AgCd3Zr3F20 (P63/m) by r2SCAN -> hole mass (along c) 0.21 m_e
RbTl2PaSe4 (P2/m) by r2SCAN+rVV10 -> hole mass (at 8° from a) 0.40 m_e, hole mass (along b) 0.80 m_e, hole mass (at 8° from the normal to the ab plane) 2.9 m_e
Na3AuS2 (R-3c) by r2SCAN -> hole mass (in the ab plane) 2.5 m_e, hole mass (along c) 0.91 m_e
RbTiSe3 (P-1) by r2SCAN+rVV10 -> hole mass (at 18° from the normal to the ab plane) 0.50 m_e, hole mass (at 10° from b) 1.2 m_e, hole mass (at 22° from [11−1]) 9.1 m_e
KSn4(PO4)3 (R3c) by r2SCAN -> hole mass (in the ab plane) 4.8 m_e, hole mass (along c) 11 m_e
GeTe2O6 (C2/c) by r2SCAN -> hole mass (at 5° from c) 1.9 m_e, hole mass (at 5° from the normal to the bc plane) 5.9 m_e, hole mass (along b) 6.4 m_e
Bi3CoO7 (Ama2) by r2SCAN+U -> hole mass (along a) 1.4 m_e, hole mass (along b) 3.0 m_e, hole mass (along c) 3.9 m_e
K6CdTe4 (P63mc) by r2SCAN+rVV10 -> hole mass (in the ab plane) 3.2 m_e, hole mass (along c) 0.49 m_e
Sr2BeZrS5 (Cmc21) by r2SCAN -> hole mass (along c) 1.2 m_e, hole mass (along a) 1.7 m_e, hole mass (along b) 1.8 m_e
Cs2Pb2TeS2 (C2/m) by r2SCAN+rVV10 -> hole mass (at 18° from the normal to the bc plane) 1.5 m_e, hole mass (along b) 2.1 m_e, hole mass (at 18° from c) 11 m_e
Cs2NaBiCl6 (R-3) by r2SCAN+rVV10 -> hole mass (in the ab plane) 3.1 m_e, hole mass (along c) 2.8 m_e
CsNa3Li12Ge4O16 (I4/m) by r2SCAN -> hole mass (in the ab plane) 4.0 m_e, hole mass (along c) 5.5 m_e
Na2AcScTe4 (P2/m) by r2SCAN+rVV10 -> hole mass (at 4° from a) 0.33 m_e, hole mass (along b) 0.74 m_e, hole mass (at 4° from the normal to the ab plane) 2.2 m_e
Rb6H5Cl (C2/m) by r2SCAN+rVV10 -> hole mass (at 13° from the normal to the ab plane) 1.4 m_e, hole mass (at 13° from a) 2.3 m_e, hole mass (along b) 4.0 m_e
Ba4HfO6 (R-3c) by r2SCAN -> hole mass (in the ab plane) 3.1 m_e, hole mass (along c) 0.77 m_e
Cs2OsBrCl5 (I4mm) by r2SCAN+rVV10 -> hole mass (in the ab plane) 4.2 m_e, hole mass (along c) 4.7 m_e
Rb2K2Au2O (Immm) by r2SCAN -> hole mass (along a) 2.9 m_e
LiCa2HgF8 (P-1) by r2SCAN -> hole mass (at 9° from the normal to the ac plane) 4.8 m_e, hole mass (at 16° from c) 7.0 m_e, hole mass (at 15° from a) 15 m_e
Cs3K2NpO6 (C2/m) by r2SCAN -> hole mass (at 4° from the normal to the ab plane) 1.9 m_e, hole mass (at 4° from a) 4.0 m_e, hole mass (along b) 6.9 m_e
Na3SmDy2S6 (C2/m) by r2SCAN -> hole mass (along b) 0.94 m_e, hole mass (along a) 0.96 m_e, hole mass (normal to the ab plane) 1.9 m_e
Cs2NiVS4 (C2/c) by r2SCAN+rVV10 -> hole mass (along b) 4.5 m_e, hole mass (at 13° from the normal to the bc plane) 30 m_e
C13H8Cl2N6O2 (P-1) by r2SCAN+rVV10 -> hole mass (at 2° from the normal to the ac plane) 18 m_e, hole mass (along c) 22 m_e
C7H4AsF7N4S3 (P-1) by r2SCAN+rVV10 -> hole mass (at 12° from [1−10]) 2.5 m_e, hole mass (along [110]) 5.0 m_e
ZnCoGeO4 (P4122) by r2SCAN+U -> hole mass (in the ab plane) 2.1 m_e, hole mass (along c) 16 m_e